amorphous MoO3 with 4.1 OH/nm² (model of the native oxide on Mo), HfCl4 adsorbed, in-plane cell area 1.46 nm² | transition-state theory on HSE06-D3(BJ)//r²SCAN+rVV10 (remark: not checked against measurements; one patch of a glass that a learned potential made) | Arrhenius activation energy of molecular desorption at 250 °C: 0.97 eV | base-10 logarithm of the rate constant for desorption of the intact molecule in s⁻¹ at 150 °C: 5.7 | base-10 logarithm of the rate constant for desorption of the intact molecule in s⁻¹ at 250 °C: 7.9 | base-10 logarithm of the rate constant for desorption of the intact molecule in s⁻¹ at 350 °C: 9.4 | base-10 logarithm of the rate constant for desorption of the intact molecule in s⁻¹ at 450 °C: 10.4
splitting of Si(OH)3-H at the Si-H bond by F⁻ under aqueous conditions, plus 3 explicit H2O, etchant conc. 1 M, proceeding associatively | r²SCAN-D4/SMD//B3LYP-D4 (remark: this method missed its lab check; the change with temperature is unreliable) | log₁₀(k_TST/s⁻¹) per bond (80 °C, [etchant] = 1 M): 2.9
the (31-42) twin boundary in WC-type TaN | RPBE (remark: not checked against measurements; a lower structure may exist) | grain boundary energy per unit area: 2.699 J/m2
reaction of liquid water with Ge(SiH3)F2-H (a cluster model of SiGe) that breaks the Ge-H bond, associative mechanism, in pure water, 3 extra water molecules treated explicitly | LC-ωPBE-D3(BJ)/SMD//B3LYP-D4 (remark: this method missed its lab check; ωB97M-V's barriers for Ge and SiGe are far above those from measured etch rates) | largest free energy barrier at 25 °C measured from the reactants or any preceding minimum: 121.8 kJ mol⁻¹ | lg(k/s⁻¹) per bond from Eyring theory in pure H2O at 25 °C: -8.5
the aqueous cleavage of the Si-N bond of Si(OH)3-NH2 (a cluster model of silicon nitride) by HF2⁻ with NH4⁺, 3 further explicit waters, etchant at 1 mol/L, its parts already together, associative path | LC-ωPBE-D3(BJ)/SMD//B3LYP-D4 (remark: this method missed its lab check; the change with temperature is unreliable; ωB97M-V's Si-N barriers are far below those from measured etch rates) | decadic logarithm of the Eyring–Polanyi rate per bond in s⁻¹ at 80 °C with the pre-formed etchant complex at 1 mol dm⁻³: 8.2
otherwise hydrogen-saturated 2×1 silicon (001) surface, band of the bend of GeH bonded to Ge and two Si (2 modes per cell) at the reacting site after the step SiH3CH3(g) → SiH2CH3* + H* (at the two atoms of one dimer (bare Ge and bare Ge)), 2.4 nm² per periodic cell | DFT (PBEsol) (remark: not checked against measurements; the product may have lower forms; rough, from few k-points) | absolute IR intensity A per cell (E ∥ surface, both directions summed): 640 km/mol
reaction Ru(CH2)Cp(CO)2* → RuCp(CO)2* + CH2* on Ru(0001) | optB88-vdW//rev-vdW-DF2 (remark: the same calculation in rev-vdW-DF2 missed its lab check) | E_TS − E_IS, with the adsorbed reactant as initial state: 0.04 eV
AlCpI2 adsorbed on Al/Ni-terminated NiAl(110) | detailed balance with unit sticking on optB88-vdW//rev-vdW-DF2 (remark: the same calculation in rev-vdW-DF2 missed its lab check on binding energies; some starts fell apart, so it may be short-lived) | log10(k_des/s⁻¹) at 200 °C: -3.4 | log10(k_des/s⁻¹) at 300 °C: 0.2 | log10(k_des/s⁻¹) at 400 °C: 2.6
cyclo[CH(SiI3)CHCHCHCH]* → Cp(ads) + SiI3* on the Si-terminated (110) surface of Mo3Si | RPBE//rev-vdW-DF2 (remark: not checked against measurements) | energy change of the surface reaction, each species adsorbed on its own: -0.57 eV
gaseous Ru(allyl), name: (allyl)ruthenium | CCSD(T)//ωB97X-D3(BJ) (remark: not checked against measurements) | vertical IE: 6.68 eV | adiabatic ionization energy: 6.60 eV
B1-phase AlN with Ca occupying 4.17% and Ta occupying 2.08% of cation sites, zero stress, one Al45Ca2TaN48 special quasirandom structure (SQS) | HSE06 on r²SCAN+rVV10 geometries (remark: not checked against measurements) | VBM relative to wurtzite, aligned at the anions: 0.46 eV | conduction band edge position relative to the wurtzite conduction band edge, aligned at the anions: -0.23 eV
low-density amorphous structure of InGaZnO4 at 5.24 grams per cubic centimetre, O atom (neighbours Zn at 2.04 Å (which has 4 O), Zn at 2.09 Å (4 O), Zn at 2.09 Å (4 O), In at 2.18 Å (5 O); 2.44 Å from the defect) at interstitial H (charge 0; as H on metal; nearest metals Zn at 1.7 Å, In at 2.2 Å, Zn at 2.5 Å, Ga at 2.8 Å and In at 3.1 Å) | LAK on r²SCAN geometries (remark: a learned potential made the glass; the structure isn't a minimum in HSE06; this form is never the stable one in HSE06) | contact hyperfine parameter for O-17: -45.7 MHz | ¹⁷O hyperfine tensor eigenvalue closest to zero: -21.5 MHz | ¹⁷O hyperfine tensor eigenvalue of second-largest magnitude: -21.8 MHz | ¹⁷O hyperfine coupling A_zz (largest-magnitude principal value): -93.8 MHz
aqueous [Zn(C6H5O7)(OH)(H2O)]²⁻, distorted trigonal bipyramidal, singlet, ligand bound by 1 alcohol OH and 2 carboxyl O, protonated at coordinated alcohol O; ligand, in any protonation state: citrate | B3LYP-D4/C-PCM with no outer waters | O-H bond distance (most positive H): 0.971 Å | zero-point vibrational energy: 403.2 kJ mol⁻¹ | number of atoms coordinated to Zn: 5
freestanding TiO2 thin film with (100) surfaces and 2 cation layers derived from the orthorhombic α-PbO2-type structure (Pbcn), Miller indices referred to a 4.5 × 5.5 × 4.9 Å cell, clean surface | r²SCAN+rVV10 (remark: not checked against measurements; the film left that phase as it relaxed, and what it became depends on the search) | surface excess energy per unit area relative to the parent crystal, averaged over both sides: 1.592 J/m2 | absolute difference in E_vac between the top and bottom surfaces: 0.00 eV
non-crystalline HfO2 with 6.7 surface OH groups per square nanometer, reaction MoO2Cl2 → MoO2Cl* + Cl* at a full inhibitor layer of trimethoxy(propyl)silane (bound by Si(nPr)(OMe)3 + H* → SiC5H13O2* + CH4O; 2.5 per nm²), surface cell area 1.19 nm², p = 10 Pa | transition-state theory on rev-vdW-DF2//r²SCAN+rVV10 (remark: not checked against measurements; from a constrained structure, not a true saddle; in the adsorbed product the ligand only bridges to the surface; one patch of a glass that a learned potential made; the top may be a constrained point on the way into the layer; with estimated vibrations) | log10(k_−1/s⁻¹) for the reverse step at 400 °C: 5.6
1,3-dimethylimidazol-2-ylidene adsorbed on bare β-Mo2N(001), non-dissociative adsorption, θ = 0.69 nm⁻² | r²SCAN+rVV10 (remark: the surface is metastable, as it has a lower form) | net Bader charge of the adsorbate: -0.65 e | work function change upon adsorption: -0.69 eV
unsupported 7-cation-layer ZrO2 (011) slab cleaved from the centrosymmetric orthorhombic Pbcn phase, Miller indices referred to a 5.0 × 5.6 × 5.2 Å cell, clean surface | one-shot HSE06 on r²SCAN+rVV10 orbitals and geometries (remark: not checked against measurements; the Pbcn crystal isn't quite a minimum; the film left that phase as it relaxed, and what it became depends on the search; the k-mesh can miss a band edge) | ionisation potential averaged over the two faces: 7.50 eV | electron affinity averaged over both surfaces: 1.79 eV | calculated energy band gap (counting any surface states): 5.71 eV
the aqueous cleavage of the Sn-O bond of Sn(OH)3-OSn(OH)3 (a cluster model of SnO2) by two HF, 3 further explicit waters, etchant at 1 mol/L, its parts already together, a path on which the metal first binds the new group | PBE0-D3(BJ)/SMD//B3LYP-D4 (remark: this method missed its lab check; includes the metal's uptake of water; the metal may hold too few waters; forms with a further bridge, which can be much lower, were left out) | free energy of the pre-reaction complex with respect to the isolated reactants at 25 °C: -64.6 kJ mol⁻¹ | ΔG_TS1 referenced to the separate reactants (Sn–F bond making and H transfer, T = 25 °C): -54.2 kJ mol⁻¹ | relative Gibbs energy of intermediate 1 (bond intact, new group other than H2O on the metal center, 25 °C, separated reactants = 0): -111.3 kJ mol⁻¹ | ΔG‡ of TS2 (Sn–F bond making with H transfer, 25 °C) measured from the separated reactants: -72.2 kJ mol⁻¹ | free energy of intermediate 2, with the bond unbroken and a new non-aqua ligand on the metal centre, relative to the isolated reactants at 25 °C: -136.4 kJ mol⁻¹ | Gibbs energy ΔG of the Sn–O bond-breaking transition state TS3 at 25 °C referenced to infinitely separated reactants: -72.7 kJ mol⁻¹
fcc Cu(110) with 0.5 ML of Cu adatoms on random lattice sites, 2-sample average, 108 Å² lateral cell | PBEsol + Boltzmann transport (remark: the same calculation in r2SCAN missed its lab check) | 1 - p (0 for a specular surface): 0.324 | current-direction-averaged slope of film resistivity versus inverse thickness per surface, thick-film limit: 4.25 μΩ cm nm | resistivity increase due to surface scattering times film thickness, per surface, for thick films carrying current along [1-10]: 4.06 μΩ cm nm | resistivity increase due to surface scattering times film thickness, per surface, for thick films carrying current along [001]: 4.44 μΩ cm nm
methyl-terminated amorphous SiO2 with residual OH (2.8 Si-CH3 and 1.4 OH per nm²), a model of SiOCH, tetrakis(ethylmethylamido)hafnium adsorbed, in-plane cell area 1.45 nm² | ωB97M-V//r²SCAN+rVV10 (remark: not checked against measurements; one patch of a glass that a learned potential made; the slab may have a lower form) | adsorption energy for molecular (undissociated) adsorption, negative if favorable: -1.12 eV
aqueous oxidation of the Si-H bond of Si(NH2)3-H (a cluster model of hydrogen-rich nitride or polysilazane) by HO2⁻, 1 M etchant, +3 explicit H2O, multi-step oxidation | r²SCAN-D4/SMD//B3LYP-D4 (remark: this method missed its lab check; the change with temperature is unreliable) | log₁₀(k_TST/s⁻¹) per bond (80 °C, [etchant] = 1 M): 6.4
SiFI3 on the mixed cobalt/silicon-terminated CoSi (100) surface | RPBE//rev-vdW-DF2 (remark: the same calculation in rev-vdW-DF2 missed its lab check) | adsorption energy E_ads (negative = bound): -1.23 eV | formation energy w.r.t. HF(g) + SiH4(g) + HI(g) + H2(g): -4.04 eV
eta-AuSn4 (Ccce, orthorhombic), DFT-r2SCAN optimised structure, c_0 < a_0 < b_0 | r²SCAN + spin-orbit coupling + Boltzmann transport with a constant relaxation time (remark: the same calculation in r2SCAN missed its lab check on Hall coefficients for a constant mean free path) | ordinary R_H at 295 K (H ∥ a, low-field limit, negative if electron-like): 2.19 ×10⁻¹⁰ m³/C | weak-field ordinary Hall coefficient at 295 K with the magnetic field along the b axis: -3.31 ×10⁻¹⁰ m³/C | low-field ordinary R_H (295 K, H ∥ c): -0.691 ×10⁻¹⁰ m³/C | 295 K ordinary Hall coeff. (low field, avg. over directions, − for electrons, + for holes): -0.606 ×10⁻¹⁰ m³/C
elementary step NiO(acac)* → NiO* + acac* over the Ni(111) slab, acac: acetylacetonate | optB88-vdW//rev-vdW-DF2 (remark: the same calculation in rev-vdW-DF2 missed its lab check; the saddle has no imaginary mode on a rigid slab; DFT didn't follow the whole path) | E_TS − E_IS, with the adsorbed reactant as initial state: 0.86 eV